Simulation summary

formula, symmetry, system, method, result
AlGaLa2O6, #123, at a pressure of 7.5 GPa, DFT-PBE, average volume per atom 11.1 A^3/atom
B2 CaTl, -, sheared by +1.12% between the [001] and [110] axes, DFT-r2SCAN, lowest Γ-point phonon frequency excluding acoustic modes (imaginary reported as negative) 127.8 cm-1